First-principles data

Crystal	Space group	Case	Method	Remark	Result
sinoite (disilicon dinitride oxide)	-	Cl interstitial defect (Cl(i)), chemical potentials referenced to the elemental phases	HSE	a lower state may be missing; not checked against measurements	formation energy with Fermi level in mid gap 1.57 eV; most stable charge with Fermi level in mid gap -1 e; formation energy with Fermi level at valence band top (charge +1) 1.51 eV; formation energy with Fermi level at valence band top (charge 0) 3.05 eV; formation energy with Fermi level at valence band top (charge -1) 4.87 eV
hexagonal boron nitride	-	substitutional Gd impurity at the B site (Gd(B)), chemical potentials referenced to the elemental phases	r2SCAN+rVV10 with HSE06 band edges	not converged with the cell's size; the guest's 4f shell is frozen; not checked against measurements	formation energy with Fermi level in mid gap 3.52 eV; most stable charge with Fermi level in mid gap 0.00 e
1T-HfS2	P-3m1	interstitial Li, with the pure elements as reservoirs	rev-vdW-DF2 with HSE06 band edges	a lower state may be missing; not checked against measurements	formation energy with Fermi level in mid gap -2.26 eV; most stable charge with Fermi level in mid gap 1 e
tetragonal GeSi3	P-4m2	Ag interstitial defect (Ag(i)), ordered compound, μ_i set to the pure elements	r2SCAN with HSE06 band edges	a lower state may be missing; not checked against measurements	formation energy with Fermi level in mid gap 2.32 eV; most stable charge with Fermi level in mid gap 1 e
corundum-type gallia	-	Ti interstitial defect (Ti(i)), chemical potentials referenced to the elemental phases	rev-vdW-DF2 with HSE06 band edges	a lower state may be missing; the guest may have taken a host atom's site; an unsure finite-size correction; not checked against measurements	formation energy with Fermi level in mid gap -3.22 eV; most stable charge with Fermi level in mid gap 4 e
tetragonal germanium oxide	-	substitutional Cl impurity at the O site (Cl(O)), chemical potentials referenced to the elemental phases	HSE	not checked against measurements	formation energy with Fermi level in mid gap 4.13 eV; most stable charge with Fermi level in mid gap 1 e; formation energy with Fermi level at valence band top (charge +1) 2.23 eV
rutile titanium(IV) oxide	P4_2/mnm	substitutional vanadium impurity at the Ti site, chemical potentials referenced to the elemental phases	HSE	a hybrid suits this metal reservoir poorly; not checked against measurements	formation energy with Fermi level in mid gap 1.82 eV; most stable charge with Fermi level in mid gap 0.00 e; formation energy with Fermi level at valence band top (charge +1) 0.16 eV; formation energy with Fermi level at valence band top (charge 0) 1.82 eV; formation energy with Fermi level at valence band top (charge -1) 4.04 eV; formation energy with Fermi level at valence band top (charge -3) 9.79 eV
2H-WS2	P63/mmc	interstitial Ti, with the pure elements as reservoirs	HSE	a lower state may be missing; a hybrid suits this metal reservoir poorly; not checked against measurements	formation energy with Fermi level in mid gap 1.28 eV; most stable charge with Fermi level in mid gap 2 e; formation energy with Fermi level at valence band top (charge +2) -0.31 eV; formation energy with Fermi level at valence band top (charge +1) 0.76 eV; formation energy with Fermi level at valence band top (charge 0) 2.25 eV